Simulation summary

crystal  symmetry  case  functional  remark  result
Ga4ScAlN6  Cm  P substituting for N (site 2 of 6), 1 in 18  r2SCAN+D3(BJ)  -  substitution energy 3.9 eV
ordered KBr₀.₅Cl₀.₅  P4/mmm, no. 123  -  HSE03  -  calculated band gap 5.8 eV
Mg₃Se₂S  Cmc2₁, no. 36  -  PBEsol  -  density 2.926 g/cm³; mean distance to the nearest neighbour 2.488 Å; lattice constant a 12.47 Å; lattice constant b 7.192 Å; lattice constant c 6.653 Å; mean distance from Se to its 4 nearest neighbours 2.569 Å
AgCuIn₂S₄(100) surface  I4̄, no. 82  8.4 Å film  PBE+D3(BJ)  -  electron affinity 4.2 eV
Cd3In  R-3m  (10-10) surface, 4.8 Å film  PBEsol  -  work function 3.8 eV
Pb₂ZrTiO₆  P4/mmm, no. 123  -  r2SCAN  doubtful  electron effective mass 0.80 electron masses
HfSiC₂(112̄0) surface  R3m, no. 160  8.3 Å film  RPBE  -  calculated band gap 0.8 eV
Ge2Si3  C2/m  (001) surface, 10.6 Å film, hydrogen-capped  PBEsol  -  surface energy relative to the bulk and H2 molecules 0.462 J/m²